DFT results

| formula | space group | theory | result |
|---|---|---|---|
| KGe3AsS5 | P1 | r2SCAN+rVV10 | formation energy -0.52 eV/atom |
| Zn(BF4)2 | P-3 | r2SCAN+rVV10 | density 3.15 g/cm³; energy above competing phases -21 meV/atom; cohesive energy 4.89 eV/atom |
| Rb₂AuTaS₄ | C2 | r2SCAN+rVV10 | net magnetic moment 0.00 μB/atom |
| LaB₃O₆ | P2₁ | r²SCAN | bulk modulus 163 GPa |
| NiFeBr4 | P21 | r2SCAN+U+rVV10 | formation energy -0.75 eV/atom |
| RbYHgS₃ | Cmcm | r2SCAN+rVV10 | density 4.91 g/cm³; cohesive energy 4.03 eV/atom |
| Pb₂ScPaO₆ | R3 | r²SCAN | formation energy -2.77 eV/atom |
| EuSO₄ | Cmcm | r2SCAN+U, with Eu²⁺ and U = 5 eV | position of the lowest empty 4f level by r2SCAN+U 13.5 eV; position of the highest filled 4f level by r2SCAN+U 2.6 eV |